At the rev-vdW-DF2//r2SCAN+rVV10 level, InMe2(OiPr) adsorbed on α-cristobalite SiO2(101) with 4.9 single silanols per nm² (coverage 0.61 per nm², reacted: InC5H14O (with H from the surface, on O)) (remark: the same calculation in r2SCAN+rVV10 missed its lab check; counts from the monomer, though the vapour can be largely dimers; other products may be lower) shows an energy change on reactive adsorption of the gas-phase molecule (negative if exothermic) of -1.74 eV.
At the ωB97M-V//r2SCAN+rVV10 level, SiHCl3/Si(100)-(2×1)-F (one F bonded to each dimer atom) (coverage 0.85 per nm², reacted: split into SiHFCl2 (with F from the surface, unbound) and Cl (on Si), 1 Si-Cl bond opened) (remark: not checked against measurements; other products may be lower) shows an energy change on reactive adsorption of the gas-phase molecule (negative if exothermic) of -0.75 eV.